Simulation summary

DFT (r2SCAN) gives the (101) face of YCu<sub>2</sub> (Imma, #74) (terminated by 2 Cu, with Y beneath) a workfunction of 4.21 eV.
DD-RSH-CAM gives O vacancy in Ag2SeO3 (P21/c) (site 4e at 0.31 0.22 0.81) (remark: further charges may be stable; From another starting structure this defect rearranged the whole cell, so a lower form exists, its energies are upper limits, and its levels may be wrong) an E(2+/+) - E<sub>VBM</sub> of 1.93 eV, an E<sub>CBM</sub> - E(2+/+) of 2.67 eV, an E(+/0) - E<sub>VBM</sub> of 2.45 eV and an E<sub>CBM</sub> - E(+/0) of 2.15 eV.
hybrid DFT (HSE06) predicts that the (110) face of Ge<sub>3</sub>N<sub>4</sub> (I-43d, #220) (terminated by half a layer of Ge, with Ge and N beneath, from the bulk band edges) has an electron affinity χ of 3.36 eV.
hybrid DFT (HSE06) gives a randomly substituted solid solution of Sr(In<sub>x</sub>Y<sub>1−x</sub>)<sub>2</sub>O<sub>4</sub> (x = 0.625) (Pnma, #62) a calculated band gap with SOC of 4.16 eV.